Computed values

Q: What does DFT (r2SCAN) give for a F<sub>N</sub> center in rock-salt YN (3.7% F)?
A: The calculated widest gap near the Fermi level is 0.639 eV and the calculated gap between filled and empty levels is 0.000 eV.
As measured, undoped YN (Fm-3m) has a band gap of 1.5 eV.

Q: What does DFT (LDA) give for AgZn<sub>4</sub> (110) (I4/m, No. 87) (4.3 Å film) (remark: doubtful: it includes the strain energy of another functional's geometry)?
A: The surface energy is 1.23 J/m2.

Q: What does MS1 give for Ca<sub>5</sub>TaN<sub>4</sub>F<sub>2</sub> (Amm2, No. 38) (remark: doubtful: a missing or small moment may come from starting with too little spin, or none)?
A: The density of states within about 0.4 eV of the Fermi level is 0.195 states/eV per atom.

Q: What does r2SCAN+D3(BJ) give for a free-standing 2D crystal of HfZrTiS6 (#8) (layer number N = 1)?
A: The formation energy is -1.69 eV/atom.